At the r2SCAN level, V2Pd2AgAu in C2 (remark: doubtful: it includes the strain energy of another functional's geometry) shows a VPdAu–VPdAg mixing energy (C2/c endmembers as reference) of -77.27 meV atom⁻¹.